{"compound": "α-cristobalite SiO2(101) with 4.9 single silanols per nm²", "system": "etch step (*CH2)SiF2(CH3) + HF(g) + NH3(g) → *CH3 + NH3(g) + SiF3(CH3)(g) (HF breaking the last Si-C back bond, with NH3 as the proton's relay), 1.63 nm² cell", "method": "RPBE//r2SCAN+rVV10", "remark": "r2SCAN+rVV10 missed its lab check on barriers; a higher saddle may lie on the way; the saddle covers only a later part of the step", "relative TS energy (separated reactants = 0) [eV]": 0.99}
{"compound": "clean Mo(100) surface after uptake of 5.1 N atoms/nm²", "system": "removal of one surface atom as Mo(g), 0.79 nm^2 surface supercell", "method": "rev-vdW-DF2//r2SCAN+rVV10", "remark": "not checked against measurements; an upper bound; r2SCAN+rVV10's magnetism here may be an artefact", "energy of removal at the most favourable site found, using surface ligands where any are needed [eV]": 7.97}
{"compound": "gaseous RuH", "system": "name: ruthenium monohydride", "method": "binary-encounter-Bethe (BEB) theory on Hartree-Fock orbitals with an ωB97M-V threshold", "remark": "not checked against measurements; its ionization threshold is unsure; Hartree-Fock's electronic state may differ from DFT's", "rate coefficient for ionization by electron impact (Maxwell–Boltzmann distribution, k_BT_e = 2 eV) [m³/s]": 4.7e-16, "rate coefficient for ionization by electron impact (Maxwell–Boltzmann distribution, k_BT_e = 3 eV) [m³/s]": 2.9e-15, "rate coefficient for ionization by electron impact (Maxwell–Boltzmann distribution, k_BT_e = 5 eV) [m³/s]": 1.5e-14, "rate coefficient for ionization by electron impact (Maxwell–Boltzmann distribution, k_BT_e = 10 eV) [m³/s]": 6e-14}
{"compound": "anatase-based superlattice with TiO₂ and GeO₂ layers parallel to the (001) plane", "system": "1 and 1 cation planes in turn, stress-free, space group I-4m2, the ideal anatase cell's axes a ≤ b, single domain at 0 K and fixed strain", "method": "r2SCAN+rVV10 with PBEsol's Born charges and ε∞", "remark": "this method missed its lab check", "directionally averaged static relative permittivity ε_r": 16.8, "out-of-plane ε_s": 12.9, "ε_a(0)": 18.7, "static permittivity ε_b": 18.7, "static dielectric constant along c": 12.9}
{"compound": "O-deficient, Tm-doped monoclinic Hf₀.₅Zr₀.₅O₂ (P21/c), 18.8% of cation sites holding Tm and 4.69% of O sites empty for charge neutrality", "system": "0 GPa, Hf₁₃Zr₁₃Tm₆O₆₁ quasirandom supercell, single configuration", "method": "LDA", "direction-averaged clamped-strain static permittivity": 17.3, "lowest principal clamped static permittivity ε^S": 15.4, "ε_2^S (static, ε_1^S ≤ ε_2^S ≤ ε_3^S, principal values)": 17.7, "largest principal static dielectric constant at fixed strain": 18.9}
{"compound": "gas-phase dissociative ionization e⁻ + GeH3(OtBu) → GeH2(OtBu) + H⁺ + 2 e⁻", "method": "PBE0-D3(BJ)//ωB97X-D3(BJ)", "remark": "not checked against measurements", "thermochemical onset at 0 K [eV]": 16.98}
{"compound": "a-SiOCN containing 11 at.% H (Si₄₀O₄₀N₁₈C₁₀H₁₄ cell)", "system": "reaction Si-O + H2O → Si-OH + H-O of one molecule with one Si-O bond, single representative site, bond length 1.63 Å, bond angle 126° at the leaving O, nearest neighbors 2 O, 1 N and 1 C for the attacked Si and 2 Si for the leaving O", "method": "r2SCAN+rVV10", "remark": "not checked against measurements; the glass is a bond-switching model", "encounter complex energy relative to the infinitely separated molecule and glass [eV]": -0.80}
{"compound": "AlMeCl2 adsorbed on Ru(0001), with a quarter layer of O in hcp hollows (2×2)", "system": "not dissociated, surface concentration 0.99E14 cm-2", "method": "r2SCAN+rVV10", "net Bader charge of the adsorbate [e]": 0.24, "ΔWF on adsorption [eV]": -0.32}
{"compound": "polar o-ZrO₂ co-doped on the cation sublattice with Lu (3.12%) and Ta (3.12%)", "system": "0 GPa, Zr₃₀LuTaO₆₄ quasirandom supercell, single configuration", "method": "LDA", "direction-averaged clamped-strain static permittivity": 24.5, "ε_a at fixed strain (static, long axis)": 21.4, "constant-strain static dielectric constant, b-axis component": 26.9, "static dielectric constant along the polar c axis at fixed strain": 25.4}
{"compound": "conversion of surface-bound TiCpCl3 and AlCl₂ into surface-bound TiCpCl2 and AlCl₃ on aluminum-terminated Al₃Ti(110)", "method": "optB88-vdW//rev-vdW-DF2", "remark": "the same calculation in rev-vdW-DF2 missed its lab check; the path may rise further; only an estimate, as no saddle converged", "energy barrier measured from the isolated adsorbed reactants [eV]": 0.11}
{"compound": "bare (111) face of copper", "system": "reaction PhCOOH → C7H5O2* + H* (by C-H scission; PhCOOH = benzoic acid), simulation cell cross-section 0.88 nm²", "method": "r2SCAN+rVV10", "remark": "this method missed its lab check on barriers", "barrier height measured from the adsorbed state [eV]": 1.62, "E_TS − E(separated reactants) [eV]": 0.62}
{"compound": "a-Si:H with 10 at.% H (H₁₂Si₁₀₈ model)", "system": "reaction Si-H + H2O → Si-OH + H2 of one molecule with one Si-H bond, at one 1.49 Å bond picked as typical, with the attacked Si bonded to H at 1.49, H at 1.49, Si at 2.30 and Si at 2.30 Å, and the leaving H to 1 Si", "method": "transition-state theory on r2SCAN+rVV10", "remark": "not checked against measurements; a learned potential made the glass; some cells of the glass have a lower form; no tunnelling or back reaction", "log10 of the rate in s⁻¹, normalized per bond, at the equilibrium gas loading for 1 bar and 400 °C": -6.8, "log10 of the rate in s⁻¹, normalized per bond, at the equilibrium gas loading for 1 bar and 900 °C": -1.6}
{"compound": "interstitial O₂ molecule in amorphous In-Ga-Zn oxide (In:Ga:Zn = 2:1:2)", "system": "void-edge site that at charge 0 holds triplet O₂ bound end-on to In, O–In = 2.57 Å, distal O not bonded to a metal, Fermi energy at the conduction band bottom, O₂ gas as reference", "method": "r2SCAN", "remark": "a learned potential made the glass; not checked against measurements, and a related check on crystals missed; without dispersion; one site in one model", "formation energy in charge state 0 [eV]": 0.50, "formation energy in charge state -1 [eV]": -0.07, "formation energy in charge state -2 [eV]": -0.13}
{"compound": "gaseous AlF(OH)⁻", "system": "anion of: fluoro(hydroxo)aluminium", "method": "ωB97M-V//ωB97X-D3(BJ)", "2S+1 (ground state)": 1}
{"compound": "amorphous Ga-Zn oxide (Ga:Zn = 1:1)", "system": "Ga atom (bonded to 4 O; 3.16 Å from the defect) at an O vacancy holding one H (charge -1; as H on metal; the missing O was bonded to 2 Ga and 2 Zn; nearest metals Ga at 1.5 Å, Ga at 1.6 Å, Zn at 1.9 Å, Zn at 2.4 Å and Zn at 2.9 Å)", "method": "HSE06 on r2SCAN geometries", "remark": "such values missed their lab check; a learned potential made the glass; metals trap two of the electrons, and in HSE06 such forms are almost never as stable as charge +1", "⁷¹Ga quadrupole coupling C_Q (eQV_zz/h) [MHz]": 22.5}
{"compound": "chlorine transfer from adsorbed Si₂Cl₆ to the Si-terminated (10-11) surface of hexagonal MoSi₂ to form adsorbed SiCl₂SiCl₃", "method": "harmonic transition-state theory on RPBE//rev-vdW-DF2", "log10 of the reverse rate coefficient in s⁻¹ per surface site at 300 °C, for unit coverages of the reacting species": 1.8, "log10 of the probability of reaction per surface impingement from the gas at 300 °C": -18.3}
{"compound": "tantalum disilicide", "space_group": "P6₂22", "system": "random distribution of interstitial oxygen, concentration of 3.2 per 100 host sites", "method": "PBEsol", "remark": "the interstitials may not be on their most stable site", "r.m.s. atomic displacement √⟨u²⟩ relative to the lattice sites [angstrom]": 0.12, "largest principal strain against the perfect crystal at equal volume (in any cell, uncertain by up to 2 points) [%]": 0.4, "average number of Si neighbors per interstitial atom": 2, "average number of Ta neighbors per interstitial atom": 0.3}
{"compound": "gaseous PdH(acac)", "system": "name: (acetylacetonato)hydridopalladium", "method": "binary-encounter-Bethe (BEB) theory on Hartree-Fock orbitals with an ωB97M-V threshold", "remark": "not checked against measurements; Hartree-Fock's electronic state may differ from DFT's", "maximum total electron-impact ionization cross section [Å²]": 19.0, "electron impact energy at maximum σ_ion [eV]": 84}
{"compound": "Pca2₁ ZrO₂ with 6.25% Sc on cation sites, compensated by vacancies on 1.56% of O sites", "system": "epitaxially strained to the (001) plane of the polar phase at +2% biaxial strain, in its own lowest-energy orientation, single Zr₃₀Sc₂O₆₃ SQS", "method": "r2SCAN+rVV10", "remark": "not checked against measurements", "calculated energy band gap (counting any defect levels) [eV]": 3.83}
{"compound": "RuAl (CsCl structure) Σ3 (111)[1-10] STGB containing Cl substituted for Al", "system": "areal solute density 1.62 atoms/nm²", "method": "r2SCAN", "remark": "not checked against measurements", "E_seg at the most stable site vs. the same site type in bulk RuAl (negative if bound) [eV]": -1.01}
{"compound": "dissociation of adsorbed WOI into WI* and O* on Si-terminated t-WSi₂(112) (tetragonal)", "method": "harmonic transition-state theory on r2SCAN+rVV10//rev-vdW-DF2", "remark": "the same calculation in rev-vdW-DF2 missed its lab check on barriers; the surface itself rearranges; the saddle has no imaginary mode on a rigid slab; the barrier may be too low, as DFT didn't follow the whole path", "log10 of the reverse rate coefficient in s⁻¹ per surface site at 300 °C, for unit coverages of the reacting species": 1.7}
{"compound": "previously adsorbate-free noncrystalline HfO₂ surface in which 7.5 oxygen atoms per nm² have been exchanged for sulfur", "system": "reaction O(surface) + 1/2 S2(g) → S(surface) + 1/2 O2(g), 1.20 nm^2 surface supercell", "method": "RPBE//r2SCAN+rVV10", "remark": "not checked against measurements; a rebuilt layer, which a real surface needn't reach; one patch of a glass that a learned potential made; the slab may be too thin", "average ΔE of reaction over the coverage range from zero to the present coverage [eV]": 2.03}
{"compound": "bare Rh(111)", "system": "C atom (in C2H6Si; bonded to 3 H and Si; one of 2 alike) of reacted SiMe3Cl (split into C2H6Si (on Rh), CH3 (on Rh) and Cl (on Rh)), coverage 1.01 per nm²", "method": "PBEsol ΔSCF on r2SCAN+rVV10 geometries", "remark": "not checked against measurements; other products may be lower", "ΔBE(C 1s) vs. C bonded to 3 H and Si in Me3SiCl(g) after adding Φ of the adsorbate-free surface [eV]": -1.39}
{"compound": "[1-100]-tilt symmetric grain boundary on (11-22) in hcp-Hf", "method": "r2SCAN", "shortest Hf-Hf contact [angstrom]": 2.98}
{"compound": "the gas-phase reaction BiHCl2 → BiCl2 + H", "method": "a collision-limit estimate on ωB97M(2)//PBE0-D3(BJ)", "remark": "not checked against measurements", "log10 of the upper-bound first-order rate constant (s⁻¹) in the high-pressure limit at 200 °C": -8.1, "log10 of the upper-bound first-order rate constant (s⁻¹) in the high-pressure limit at 300 °C": -3.9, "log10 of the upper-bound first-order rate constant (s⁻¹) in the high-pressure limit at 400 °C": -0.9}
{"compound": "otherwise H-covered Si(001)-2×1", "system": "reaction P(SiH3)3(g) → P(SiH3)2* + SiH3* (dissociative adsorption) at the two atoms of one dimer (bare Si and bare Si), 2.36 nm² cell", "method": "rev-vdW-DF2//r2SCAN+rVV10", "remark": "r2SCAN+rVV10 missed its lab check on barriers", "ΔE‡ (from the adsorbed state) [eV]": 0.29, "saddle-point energy relative to the separated reactants [eV]": -1.09, "reverse activation barrier E_a(rev) [eV]": 1.43}
{"compound": "underdense amorphous InGaZnO₄ of density 5.53 g/cm³", "system": "Ga atom (with a share of the trapped electrons; neighbours O at 1.86, 1.88 and 2.03 Å; nearest metal Zn at 2.42 Å; 1.43 Å from the defect) at an O vacancy (charge 0; the missing O was bonded to 1 Ga and 2 Zn; nearest metals Ga at 1.4 Å, Zn at 1.8 Å, Ga at 2.9 Å, Zn at 3.1 Å and Ga at 3.8 Å)", "method": "LAK on r2SCAN geometries", "remark": "such values missed their lab check; a learned potential made the glass", "⁷¹Ga quadrupole coupling C_Q (eQV_zz/h) [MHz]": -28.0, "quadrupolar asymmetry": 0.82}
{"compound": "the gas-phase dissociation HfCl3(Me-amd) → HfCl3 + Me-amd", "system": "Me-amd: N,N'-dimethylacetamidinato", "method": "B2GP-PLYP-D3(BJ)//ωB97X-D3(BJ)", "remark": "not checked against measurements", "bond dissociation energy D_0 [eV]": 5.44}
{"compound": "first intermediate along the Si–N bond-breaking pathway for Si(NHSiH₃)₂F-NHSiH₃ (SiN_x cluster model) + HF in water", "system": "3 further explicit waters, etchant at 1 mol/L, associative path; at this point: adduct", "method": "B3LYP-D4/C-PCM", "length of the Si–N bond to the leaving group [angstrom]": 1.761}
{"compound": "YAG (YAG)", "system": "W_Y", "method": "DD-RSH-CAM", "remark": "spin-orbit coupling matters here, and is left out; less sure for a partly filled d or f shell; the carriers may be the host's own; a charge may not be stable; the host's gap may be too wide", "(0/−) acceptor level above the valence band [eV]": 7.13, "(0/−) acceptor level below the conduction band [eV]": 0.96}
{"compound": "gas-phase ligand-exchange reaction TiCl₄ + SiH₃N(CH₃)₂ → Ti(N(CH₃)₂)Cl₃ + SiH₃Cl", "method": "ωB97M-V//ωB97X-D3(BJ)", "remark": "not checked against measurements", "Δ_rH(298 K) [kJ/mol]": -15.6, "Δ_rG(100 °C, 1 bar) [kJ/mol]": -17.3, "Δ_rG(200 °C, 1 bar) [kJ/mol]": -17.3, "Δ_rG(300 °C, 1 bar) [kJ/mol]": -17.3, "Δ_rG(400 °C, 1 bar) [kJ/mol]": -17.3}
{"compound": "fluorite-type CoSi₂(111)/N (11.4 nm⁻²)/CoSi₂(111) junction with both leads Si-terminated", "system": "written from bottom to top, close-packed rows parallel, upper lead a twin of the lower", "method": "PBEsol", "remark": "the same calculation in r2SCAN missed its lab check; an idealized interface; a lower structure may exist", "W_sep,min [J m-2]": 2.44}